Within r2SCAN+rVV10, the (110) facet of tetragonal HfS4Sr2 (I-42d, No. 122) is found to have a surface energy per unit area of 0.41 J/m^2.
Li4CuTiSi2O9 (P4mm) was studied in r2SCAN, where its largest atom-resolved magnetic moment equals 0.66 Bohr magnetons, its magnetisation μ0M equals 0.00 T and its energy by which FM order is favored over the best competing order equals -32.2 meV per magnetic atom.
Within r2SCAN+rVV10, tetragonal Ag2Bi2O3 (I4/mmm, No. 139) is found to have a mass density of 8.94 g/cm^3, an E_compound − E_competing phases of 558 meV/atom, an E_coh per atom of 3.26 eV per atom and a DOS at the Fermi level of 0.38 per eV per atom.
trigonal B4C3Re2W3 (P3m1, No. 156) was studied in r2SCAN, where its mass density equals 14.23 g/cm^3, its E_compound − E_competing phases equals 19 meV/atom, its E_coh per atom equals 7.51 eV per atom and its DOS at the Fermi level equals 0.16 per eV per atom.
Within PET-OMat, harmonic, on a structure that the potential relaxed and DFT didn't, La2TeO6 (P212121) is found to have a lowest Γ-point optical phonon frequency from a machine-learned potential (negative if imaginary) of 63 cm^-1, an ω_max(Γ) (MLIP, no LO-TO splitting) of 684 cm^-1, a phonon ω_min over cell-doubling q (ML potential, < 0 if imaginary) of 40 cm^-1, a wavenumber of the largest imaginary mode from a machine-learned force field (written as negative, 0 if absent) of 0 cm^-1, an upper limit of the phonon spectrum predicted by an ML potential of 686 cm^-1 and a MLIP-predicted mean phonon wavenumber of 317 cm^-1.
Within r2SCAN, cubic Mo3OsReTa3 (Ia-3, No. 206) is found to have a modulus of rigidity (G) of 132 GPa and a Young's modulus E of 342 GPa.
Within PET-OMat, harmonic, on a structure that the potential relaxed and DFT didn't, orthorhombic CoO6SnY2 (Pmc2_1, No. 26) is found to have a lowest Γ-point optical phonon frequency from a machine-learned potential (negative if imaginary) of 79 cm^-1, an ω_max(Γ) (MLIP, no LO-TO splitting) of 666 cm^-1, a phonon ω_min over cell-doubling q (ML potential, < 0 if imaginary) of 46 cm^-1, a wavenumber of the largest imaginary mode from a machine-learned force field (written as negative, 0 if absent) of 0 cm^-1, an upper limit of the phonon spectrum predicted by an ML potential of 666 cm^-1 and a MLIP-predicted mean phonon wavenumber of 310 cm^-1.
orthorhombic IrLuO4 (Cmmm, No. 65) was studied in r2SCAN, where its mass density equals 9.66 g/cm^3, its E_compound − E_competing phases equals 42 meV/atom and its E_coh per atom equals 5.86 eV per atom.
Within r2SCAN+U, monoclinic LaO6Ti3 (Cc, No. 9) (remark: the magnetic order is undecided) is found to have a largest atom-resolved magnetic moment of 0.66 Bohr magnetons and a magnetisation μ0M of 0.00 T.
Within r2SCAN, tetragonal Mn6NbW (P4/mmm, No. 123) is found to have a mean atomic volume of 14.8 Å3/atom.
CsK2LiGe2Si2 (P212121) was studied in r2SCAN, where its mean atomic volume equals 31.0 Å3/atom.
Within r2SCAN, the (10-10) facet of hexagonal BMn3Si (P-6m2, No. 187) is found to have a surface energy per unit area of 1.86 J/m^2.
monoclinic Co5O7Te (P2_1, No. 4) was studied in derived from the RPA on the spins' coupling (on r2SCAN+U's orbitals), where its EFM − E_AFM for the lowest antiparallel configuration (RPA) equals 76 meV per magnetic atom.
Within r2SCAN, tetragonal As2CoCsPd (I-4m2, No. 119) is found to have an E_form of -0.41 eV per atom.
Within r2SCAN, orthorhombic NSe4SrV3 (Pmma, No. 51) is found to have an E_form of -1.30 eV per atom.
orthorhombic BaGa2Se5Sr (Pbca, No. 61) was studied in r2SCAN, where its mean atomic volume equals 28.1 Å3/atom.